First-principles data

compound & space group & functional & r2SCAN band gap without spin-orbit coupling [eV] \\
\hline
BiMgO2F & P4mm & r²SCAN & 2.75 \\
Ba2 F1 N1 & R$\bar{3}$m, #166 & r²SCAN & 1.20 \\
C$_{10}$H$_{10}$AgClN$_4$O$_4$S & P2$_1$2$_1$2, #18 & r²SCAN & 2.94 \\
C$_{22}$H$_{30}$N$_4$O$_2$ & P$\bar{1}$, #2 & r²SCAN & 1.86 \\
Ag2 F7 Sc1 Zn1 & Imm2, #44 & r²SCAN & 2.38 \\
Ga11 La1 O20 Sr2 & Cm, #8 & r²SCAN & 3.46 \\
Li2 Rb2 Te4 Th1 & C2/m, #12 & r²SCAN & 1.84 \\
Hg3 Rb2 Te4 & Pbcn, #60 & r²SCAN & 1.55 \\
Ba1 C2 O6 Tl2 & R$\bar{3}$m, #166 & r²SCAN & 3.42 \\
Rb4 S4 Sn1 & P$\bar{4}$3n, #218 & r²SCAN & 3.06 \\
In1 La1 S3 Zn1 & Pnma, #62 & r²SCAN & 1.39 \\
Ag1 Br3 Ga1 I1 & P1, #1 & r²SCAN & 3.04 \\
Ag1 P1 S2 & R$\bar{3}$, #148 & r²SCAN & 2.03 \\
C$_{10}$H$_{10}$N$_4$ & P2$_1$2$_1$2, #18 & r²SCAN & 2.70 \\
Br4 Cl3 S1 Sc3 & P3m1, #156 & r²SCAN & 2.96 \\
Ca6As2PBr3 & C2/m & r²SCAN & 1.77 \\
Bi2 O2 Sr5 & P4/mmm, #123 & r²SCAN & 0.98 \\
Au1 La1 S3 Sr1 & P2$_1$/m, #11 & r²SCAN & 0.54 \\
xonotlite (Ca$_6$Si$_6$O$_{17}$(OH)$_2$) & P$\bar{1}$, #2 & r²SCAN & 5.12 \\
As1 Nb1 O4 & P2$_1$, #4 & r²SCAN & 3.18 \\
Br1 Cs1 Te2 Th1 & P2$_1$/m, #11 & r²SCAN & 1.91 \\
Th(AsO4)Br & C2/m & r²SCAN & 3.49 \\
Pa2 S6 Sn1 & C2/c, #15 & r²SCAN & 1.53 \\
Al1 Na1 S1 Se1 & I2$_1$2$_1$2$_1$, #24 & r²SCAN & 3.81 \\